AM05 run on sodium indium sulfide NaInS2 (space group P3m1) finished: single-crystal elastic constant C11 = 80.28 GPa, single-crystal elastic constant C12 = 33.15 GPa, single-crystal elastic constant C13 = 22.82 GPa, single-crystal elastic constant C33 = 88.29 GPa, single-crystal elastic constant C44 = -5.41 GPa
rVV10 run on Ba2GaAl (space group R3m) (remark: without LO-TO splitting) finished: highest phonon wavenumber at q = 0 (without LO–TO splitting) = 276 cm-1
r²SCAN run on WCa2SeO8 (space group I-4) finished: enthalpy of formation = -2.4 eV atom⁻¹
GFN1-xTB (tight binding) run on zirconium molybdenum sulfide ZrMoS4 (space group Pmmn), +1.2% uniaxial strain along [100] (remark: doubtful: it relaxed to a cell whose proportions differ from the given one's by over 8%) finished: lowest zone-center optical phonon frequency (negative if imaginary) = 24.94 cm-1
HSE run on Fe2AlSi2 (space group P-3m1) finished: cell volume per atom = 12 Å³ per atom
PET-OMat-S (machine-learned potential) run on Ba3MgO4 (space group P63/mmc) finished: maximum phonon frequency at Γ (simulation cell) = 448.3 cm-1
DFT-LDA run on intermetallic BaIr2Cu (space group R3m), -3.6% biaxial strain in the (0001) plane finished: density of states within about 0.2 eV of the Fermi energy = 0.985 states/eV per atom, avg. Fermi velocity vF = 2.816 10⁵ m/s
DFT-LDA run on Ti2SiGe3 (space group Amm2) finished: density of states within about 0.2 eV of the Fermi energy = 0.887 states/eV per atom
r²SCAN run on TiNi2 (space group Cmcm), +1% uniaxial strain along [010] finished: lowest zone-center optical phonon frequency (negative if imaginary) = 121.4 cm-1
r²SCAN run on CuAu-type copper thiogallate finished: theoretical density = 4.415 g/cc, average nearest-neighbor distance ⟨dNN⟩ = 2.288 angstrom, length of lattice vector a = 3.717 angstrom, unit cell dimension c = 5.373 angstrom; vs experiment: CuGaS2 (gallite, I-42d): density = 4.35 g/cm³ (calculated from X-ray cell)
DFT-LDA run on intermetallic RuAl2 (space group I4/mmm), -2.25% uniaxial strain along [110] finished: cell volume per atom = 13 Å³ per atom
PET-OMat-S (machine-learned potential) run on ordered Mg0.5Cd1.5Pd (space group P6/mmm) finished: single-crystal elastic constant C44 = 30.43 GPa, VRH Poisson's ratio = 0.404, polycrystalline P-wave velocity = 3.453 km s⁻¹, aggregate shear-wave velocity VS = 1.386 km s⁻¹, Debye temperature from elastic constants = 169.3 K
DFT-LDA run on Ta5VCN5 (space group P3m1) finished: density of states within about 0.4 eV of the Fermi energy = 0.300 states/eV per atom
GGA-PBEsol run on ordered Ba0.5Sr0.5In0.75Ga0.25Al (space group I4mm) finished: enthalpy of formation = -0.4 eV atom⁻¹
DFT-LDA run on PbBrI (space group R-3m) finished: cell volume per atom = 36 Å³ per atom
DFT-LDA run on TiNiCuAl (space group F-43m), at 12 GPa (remark: without LO-TO splitting) finished: highest phonon wavenumber at q = 0 (without LO–TO splitting) = 354 cm-1
HSE run on Pt2Te (space group P63/mmc), +3% uniaxial strain along [1-100] finished: density of states within about 0.2 eV of the Fermi energy = 0.418 states/eV per atom, E_strained − E_unstrained = 6.137 meV/atom, σ (uniaxial, tension positive) = 3.375 GPa
r²SCAN run on YHf2N3 (space group P-3m1) (remark: without LO-TO splitting) finished: highest phonon wavenumber at q = 0 (without LO–TO splitting) = 528 cm-1
GGA-PBEsol run on AlGaCdSSe3 (space group P1), +1% biaxial strain in the (001) plane finished: cell volume per atom = 25 Å³ per atom
N12-SX run on As4S3O (space group P1), +1.5% biaxial strain in the (001) plane finished: calculated minimum direct energy gap = 1.267 eV
GW (G₀W₀@PBE) run on TiSi2C3 (space group P3m1), at 5 GPa finished: calculated band gap = 1.7 eV
HSE run on HfNF (space group R-3m) finished: CBM effective mass = 0.88 m_0
DFT-LDA run on Zr3SnO (space group Pm-3m) finished: density of states within about 0.2 eV of the Fermi energy = 1.441 states/eV per atom
r²SCAN run on LuAgO2 (space group P63/mmc) finished: enthalpy of formation = -2.5 eV atom⁻¹